crystal & symmetry & case & theory & remark & A$_{iso}$(¹⁷⁷Hf) [MHz] & axial part (A∥ − A$_{iso}$)/2 of the ¹⁷⁷Hf hyperfine tensor [MHz] \\
\hline
baddeleyite-type hafnium dioxide & - & barium substituting for hafnium paired with fluorine substituting for oxygen (Ba$_\text{Hf}$–F$_\text{O}$), charge 0, spin 1/2, on the O site with 3 Hf at a mean 2.08 Å, about C1 symmetry, nucleus: Hf with 7 O at 1.98 to 2.36 Å, 2.27 Å from the atom with the most spin & PBEsol on HSE06 geometries & this charge is never the stable one; the isotropic part lacks core polarization & -15.6 & -0.43 \\
ordered Hf$_{0.5}$Zr$_{0.5}$O$_2$ & Pc & aluminum substituting for zirconium paired with an interstitial hydrogen atom (Al$_\text{Zr}$–H$_\text{i}$), polar orthorhombic phase, Hf and Zr in alternate (001) planes, charge +1, spin 1/2, about C1 symmetry, nucleus: Hf with 7 O at 2.05 to 2.27 Å, 2.11 Å from the atom with the most spin & DD-PBE0 on HSE06 geometries & a lower, rearranged state exists; the isotropic part lacks core polarization & -13.1 & -0.35 \\